Calculated properties

Calculations on a single Co adatom on Cu(100) with Sb in a quarter of its top layer with r2SCAN+rVV10 (remark: not checked against measurements; the adatom is metastable, as it's lower once it enters or rearranges the surface; it may sink or react before it hops; the added element's arrangement is assumed) yield an exchange diffusion barrier with a surface atom of 0.167 eV.
With rev-vdW-DF2 with HSE06 band edges, we obtain for interstitial Ar in HfZrO4 (Cmmm) (with the pure elements as reservoirs) (remark: a lower state may be missing; not checked against measurements) a formation energy for E_F in the middle of the band gap of 5.77 eV and a lowest-formation-energy charge state at midgap of 0.00 e.
Calculations on the product complex of the gas-phase abstraction Ir(EtCp)(CO)2 + O → Ir(cyclo[C(CHCH3)CHCHCHCH])(CO)2 + OH (triplet) with r2SCAN-D4//ωB97X-D3(BJ) (remark: not checked against measurements) yield an enthalpy minus the summed enthalpies of the isolated reactants, all at 298 K of -164.3 kJ mol⁻¹.
With rev-vdW-DF2, we obtain for the band of the Si-O stretch of OH bonded to Si (mixed with the Si-O stretch of O bonded to Hf and Si; the higher in wavenumber of 2 such; one mode per cell) at the reacting site after the step O-H* + O-HfCl3* → (O)2HfCl2* + HCl (earlier: HfCl4 binds at O-H and loses Cl as HCl) on amorphous SiO2 with a surface OH density of 4.1 nm⁻² (1.5 nm² cell) (remark: such values missed their lab check in r2SCAN+rVV10; one small patch, and a learned potential made the glass; the product may have lower forms) a harmonic normal-mode frequency of 1001 cm-1.
With ωB97M-V/C-PCM//B3LYP-D4, we obtain for the CH3C(O)OOH + SiH2(OH)(GeH3) reaction yielding CH3COOH + SiH(OH)2(GeH3) in water (undissociated molecules at 1 mol/L in pure water, no explicit solvent) (remark: checked against only a few measurements) a Gibbs free energy change for the reaction at 25 °C of -436.4 kJ mol⁻¹.
With HSE06 hybrid DFT, we obtain for a Si vacancy near the interface of HfO2/SiO2 on Si(110) (6.5 Å into the Si from interface 1, the upper (110) face of Si against SiO2, at a site bonded to 4 Si) (remark: one site in one model; a nearby site is lower; a lower state of another sort isn't counted; a broken-symmetry spin state; this method missed its lab check; includes rebonding) a vertical trap level E_T − E_V(Si) for charge 0 → -1 of 0.96 eV, a relaxation energy after the vertical transition from charge 0 to -1 of 0.24 eV, a vertical trap level E_T − E_V(Si) for charge -1 → 0 of 0.51 eV, a relaxation energy after the vertical transition from charge -1 to 0 of 0.21 eV and a mass-weighted atomic displacement on charge capture or emission, ΔQ (0/-1) of 2.3 amu^½ Å.
With RPBE, we obtain for Mn4 cluster adsorbed on clean ZrN(100) (lowest form found, unreacted with the surface) (remark: the same calculation in r2SCAN+rVV10 missed its lab check; the program warned about an electronic state) an E_detach (one atom to an isolated adatom) of 1.07 eV.
Calculations on a Ga atom (with a share of the trapped electrons; neighbours O at 1.87, 1.88 and 1.91 Å; nearest metal Ga at 2.43 Å; 2.99 Å from the defect) at interstitial H (charge -1; as a hydroxyl; nearest metals Ga at 2.4 Å, Ga at 2.5 Å, Ga at 2.8 Å, Ga at 3.0 Å and Ga at 3.2 Å) in a-GaZnO (Ga:Zn = 5:1) with LAK ΔSCF on r2SCAN geometries (remark: not checked against measurements; a learned potential made the glass; metals trap two of the electrons; includes a lasting rearrangement of the glass; without the cell's charged background, about 0.2 eV higher per unit of positive charge) yield an E_B(Ga 2p) − ⟨E_B(Ga 2p, defect-free film)⟩ of -1.17 eV.
Calculations on gaseous VO(NH2)3 (name: triamidooxovanadium) with binary-encounter-Bethe (BEB) theory on G0W0 levels//ωB97X-D3(BJ) (remark: not checked against measurements) yield a peak total electron-impact ionisation cross-section of 14.2 Å² and a position of the maximum in the electron ionisation cross-section of 82 eV.
With r2SCAN meta-GGA, we obtain for a Ga atom (with a share of the trapped electrons; neighbours O at 1.88, 1.92 and 1.94 Å; nearest metal Ga at 2.56 Å; 1.84 Å from the defect) at an O vacancy holding one H (charge -1; as H on metal; the missing O was bonded to 3 Ga and 1 Zn; nearest metals Ga at 1.5 Å, Ga at 1.8 Å, Zn at 2.2 Å, Ga at 2.4 Å and Zn at 3.4 Å) in amorphous InGaZnO_x (In/Ga/Zn molar ratio 1/4/1) (remark: a learned potential made the glass; it may ionize in a larger cell; metals trap two of the electrons, and in HSE06 such forms are almost never as stable as charge +1) a change in s-orbital occupation in the atomic sphere relative to the same atom in the defect-free structure of 0.11.
With r2SCAN+rVV10//rev-vdW-DF2, we obtain for the reaction Rh(EtCp)(cod)* → Rh(EtCp)* + cod* on Rh(211) precovered with 7.9 O per nm² (1.78 nm² cell, cod: 1,5-cyclooctadiene) (remark: the same calculation in rev-vdW-DF2 missed its lab check on clean surfaces' barriers; the layer rearranges into a higher form than its reference, and a lower one may exist; the clean surface was searched harder than the layer; DFT didn't follow the whole path; the slab's lower magnetic state isn't used; it binds differently on the clean surface; the clean surface's value is doubtful) a transition-state destabilisation relative to the clean surface, both energies referenced to the gas (positive = less stable) of 3.00 eV.
With r2SCAN meta-GGA, we obtain for a Zn atom (bonded to 4 O; 3.24 Å from the defect) at an O vacancy holding one H (charge -1; as H on metal; the missing O was bonded to 2 Ga and 2 Zn; nearest metals Ga at 1.1 Å, Ga at 1.7 Å, Zn at 2.3 Å, Zn at 2.4 Å and Zn at 3.5 Å) in a-GaZnO (Ga:Zn = 1:1) (remark: such values missed their lab check; a learned potential made the glass; metals trap two of the electrons) a C_Q(⁶⁷Zn) of 36.9 MHz and a η_Q of 0.71.
With r2SCAN+rVV10 on rev-vdW-DF2 geometries, we obtain for an ordered monolayer of the phosphonic acid C7H9O3P (R-PO(OH)2 → RPO3H* + H*, R = benzyl, H* on a surface anion) on adsorbate-free monoclinic WO3(001) surface (remark: not checked against measurements; a small difference, which magnifies errors; at one density or more, protons moved, so the layer isn't quite the equation's product) an energy change per molecule added on taking the packing density from 1.84 to 3.69 per nm² (negative if energy is released) of -2.6 eV.
With PBE0-D3(BJ)//ωB97X-D3(BJ), we obtain for the gas-phase ion-pair formation e⁻ + LaH(iPr)2 → La(iPr)2⁺ + H⁻ + e⁻ (remark: not checked against measurements) a thermodynamic threshold (T = 0 K) of 6.61 eV.
With BEEF-vdW on rev-vdW-DF2 geometries, we obtain for an ordered monolayer of the amine C18H39N (R-NH2 → RNH2*, R = octadecyl) on bare tetragonal SrTiO3(001), TiO2-ended (4.95 molecules per nm², 3 per cell) (remark: not checked against measurements) a per-molecule reaction energy ΔE_r (from the uncoated surface and gaseous reactant, ΔE_r < 0 favorable) of -1.86 eV.
With PBE0-D3(BJ)//ωB97X-D3(BJ), we obtain for gaseous Mg(OH)(dmap) (name: (1-dimethylamino-2-propoxo)(hydroxo)magnesium) (remark: not checked against measurements; the ion is at best metastable; a dipole-bound anion wouldn't show in this basis) an electron affinity (adiabatic) of -0.01 eV.
Calculations on the reaction HCOOH* → HCO* + OH* on Ir(211) precovered with 9.1 CO per nm² (1.09 nm² cell) with RPBE//rev-vdW-DF2 (remark: not checked against measurements) yield a reaction energy E_rxn, non-interacting separate adsorbates of 0.89 eV.
Calculations on an O atom (bonded to 2 Al at 1.73 to 1.75 Å with an angle of 98°; 1.6 Å from the defect's centre; 2.7 Å into the amorphous Al2O3 from the interface) at an O vacancy (charge +2; 1.2 Å into the amorphous Al2O3 from the interface) in a stack of a-Al2O3/a-InGa3Zn2O8 stack with r2SCAN ΔSCF on HSE06 geometries (remark: atoms' shifts narrowly missed their lab check; one small model of the interface; includes a wider rearrangement of the stack; atoms move off their sites) yield an O 1s chemical shift from the average binding energy in the bulk-like region of the amorphous Al2O3 in the absence of the defect of -0.77 eV.
With G0W0@ωB97X-D3(BJ)//ωB97X-D3(BJ), we obtain for gaseous InMe2(O2CH) (name: (formato)dimethylindium) (remark: not checked against measurements) a vertical ionization energy from occupied level 2 (counted from the HOMO, degenerate levels as one) of 10.7 eV, a vertical ionization energy from occupied level 3 (counted from the HOMO, degenerate levels as one) of 11.2 eV, a vertical ionization energy from occupied level 4 (counted from the HOMO, degenerate levels as one) of 13.5 eV, a vertical ionization energy from occupied level 5 (counted from the HOMO, degenerate levels as one) of 14.1 eV, a vertical ionization energy from occupied level 6 (counted from the HOMO, degenerate levels as one) of 15.1 eV and a vertical ionization energy from occupied level 7 (counted from the HOMO, degenerate levels as one) of 15.8 eV.
Calculations on an O atom (bonded to 3 Al at 1.79 to 1.85 Å; 2.5 Å from the defect's centre; 1.0 Å into the amorphous Al2O3 from the interface at the N face (000-1) of GaN) at an N vacancy (charge +3; 0.9 Å into the GaN from the interface at the N face (000-1) of GaN) in a stack of Al2O3/GaN(0001) stack with HSE06 ΔSCF (remark: atoms' shifts narrowly missed their lab check; one small model of the interface; the glass has partly ordered) yield a defect-induced shift in the O 1s binding energy of the same atom of 1.70 eV.
Calculations on a Gd-for-Cd substitution in zinc-blende cadmium telluride (F-43m, No. 216) with DD-RSH-CAM + a hydrogenic model with r2SCAN's band mass (remark: spin-orbit coupling matters here, and is left out; this method missed its lab check; 4f levels left out) yield a (+/0) level relative to the valence band maximum of 1.95 eV and a (+/0) level's depth below the conduction band minimum of 0.01 eV.
Calculations on an O atom (neighbours Ga at 1.88 Å (which has 4 O), Zn at 1.92 Å (3 O), In at 2.06 Å (4 O); 2.83 Å from the defect) at an O vacancy (charge +2; the missing O was bonded to 2 In and 1 Zn; nearest metals In at 2.2 Å, In at 2.3 Å, Zn at 2.5 Å, Zn at 2.9 Å and Ga at 3.5 Å) in amorphous In-Ga-Zn oxide (In:Ga:Zn = 2:1:2) (1 eV broadening, energy scale calibrated to ZnO's measured peak) with r2SCAN with a full core hole (remark: not checked against measurements; a learned potential made the glass) yield an O K-edge XAS peak cross-section (1st of 2 peaks) of 1.02 Mb and an O K-edge absorption cross section at the 2nd of 2 peaks of 0.39 Mb.
Calculations on a surface O atom (bonded to H and Zn, and to Hf of the adsorbate; donating an H bond to O; 0.6 Å above the adsorbate-free surface's top heavy atom) beside the adsorbed product of the step O-H* + Hf(NMe2)4 → O-Hf(NMe2)3* + HNMe2 on hydroxylated wurtzite ZnO(0001), with 5.6 bridging OH per nm² (coverage 0.92 per nm²) with PBEsol ΔSCF on r2SCAN+rVV10 geometries (remark: its lab check passed, but had no case like this; the slab has an unscreened polarization field; the slab's own field lowers the top's lines by roughly 0.2 eV against the substrate's; the product may have lower forms) yield an O 1s BE (vs. E_vac of the adsorbate-free surface, one-point calibration to experiment) of 534.40 eV and an oxygen 1s core-electron binding energy shift (ΔCEBE) from the same level in the substrate of 0.88 eV.
Calculations on the reaction Co(EtCp)2(g) + 5 CH3OH(g) → Co(s) + 7 C2H4(g) + 5 HCHO(g) with optB88-vdW//rev-vdW-DF2 (remark: this method missed its lab check, putting depositions too far uphill) yield a ΔE_el for the reaction of 7.28 eV, a ΔG_rxn (200 °C, each gas at 1 bar) of 1.84 eV, a ΔG_rxn (300 °C, each gas at 1 bar) of 0.89 eV and a ΔG_rxn (400 °C, each gas at 1 bar) of -0.06 eV.